## the gas-phase dissociative ionization e⁻ + MgCp(SMe) → MgCp + SMe⁺ (rearranged) + 2 e⁻
PBE0-D3(BJ)//ωB97X-D3(BJ) results
remark: not checked against measurements
thermochemical threshold Eth(0 K): 11.14 eV

## gas-phase dissociative electron attachment e⁻ + Rh(dmae) → Rh + dmae⁻, dmae: 2-dimethylaminoethoxo
CCSD(T)//ωB97X-D3(BJ) results
remark: not checked against measurements; a ground state's spin is unsure; an atom's spin-orbit lowering may be too small
thermochemical threshold Eth(0 K): 1.64 eV

## gas-phase dissociative electron attachment e⁻ + LaH(iPr)2 → La(iPr)2⁻ + H
B2GP-PLYP-D3(BJ)//ωB97X-D3(BJ) results
remark: not checked against measurements
thermochemical threshold Eth(0 K): 2.36 eV

## gas-phase dissociative ionization e⁻ + PdH(hfac) → PdH⁺ + hfac + 2 e⁻, hfac: hexafluoroacetylacetonato
ωB97M-V//ωB97X-D3(BJ) results
remark: not checked against measurements
thermochemical threshold Eth(0 K): 11.26 eV

## gas-phase dissociative electron attachment e⁻ + Se(NH2)(NEt2) → Se(NH2) + NEt2⁻
ωB97M-V//ωB97X-D3(BJ) results
remark: not checked against measurements
thermochemical threshold Eth(0 K): 1.22 eV

## gas-phase dissociative ionization e⁻ + WCl5(NMe3) → WCl4(NMe3) + Cl⁺ + 2 e⁻
ωB97M-V//ωB97X-D3(BJ) results
remark: not checked against measurements
thermochemical threshold Eth(0 K): 15.35 eV

## gas-phase dissociative ionization e⁻ + As(OEt)3 → As(OEt)2 + OEt⁺ (rearranged) + 2 e⁻
CCSD(T)//ωB97X-D3(BJ) results
remark: not checked against measurements
thermochemical threshold Eth(0 K): 9.75 eV

## gas-phase dissociative ionization e⁻ + Si(NMe2)2 → Si(NMe2) + NMe2⁺ (rearranged) + 2 e⁻
CCSD(T)//ωB97X-D3(BJ) results
remark: not checked against measurements
thermochemical threshold Eth(0 K): 9.32 eV

## gas-phase dissociative ionization e⁻ + AlMe2(iPr-amd) → AlMe(iPr-amd) + CH3⁺ + 2 e⁻, iPr-amd: N,N'-diisopropylacetamidinato
r²SCAN-D4//ωB97X-D3(BJ) results
remark: not checked against measurements
thermochemical threshold Eth(0 K): 13.53 eV

## gas-phase dissociative ionization e⁻ + GeH3(SMe) → GeH3 + SMe⁺ (rearranged) + 2 e⁻
ωB97M-V//ωB97X-D3(BJ) results
remark: not checked against measurements
thermochemical threshold Eth(0 K): 10.98 eV

## gas-phase dissociative ionization e⁻ + Mg(tBu)2 → Mg(tBu) + tBu⁺ + 2 e⁻
ωB97M-V//ωB97X-D3(BJ) results
remark: not checked against measurements
thermochemical threshold Eth(0 K): 8.58 eV

## gas-phase dissociative electron attachment e⁻ + Mg(SiMe3)2 → Mg(SiMe3) + SiMe3⁻
PBE0-D3(BJ)//ωB97X-D3(BJ) results
remark: not checked against measurements
thermochemical threshold Eth(0 K): 1.45 eV

## electron-attachment-induced dissociation of gaseous WF6·THF into WF5·THF and a free F⁻ ion, thf: tetrahydrofuran
r²SCAN-D4//ωB97X-D3(BJ) results
remark: not checked against measurements
thermochemical threshold Eth(0 K): 0.88 eV

## gas-phase dissociative ionization e⁻ + Hf(vinyl)(NMe2)3 → Hf(vinyl)(NMe2)2⁺ + NMe2 + 2 e⁻
PBE0-D3(BJ)//ωB97X-D3(BJ) results
remark: not checked against measurements
thermochemical threshold Eth(0 K): 9.43 eV

## gas-phase dissociative electron attachment e⁻ + CoCp(CO)(thf) → CoCp(thf)⁻ (as loosely held pieces) + CO, thf: tetrahydrofuran
B2GP-PLYP-D3(BJ)//ωB97X-D3(BJ) results
remark: not checked against measurements; a ground state's spin is unsure; spin-contaminated
thermochemical threshold Eth(0 K): 1.04 eV

## gas-phase dissociative ionization e⁻ + YH(NEtMe)2 → Y(NEtMe)2⁺ (rearranged) + H + 2 e⁻
r²SCAN-D4//ωB97X-D3(BJ) results
remark: not checked against measurements
thermochemical threshold Eth(0 K): 7.79 eV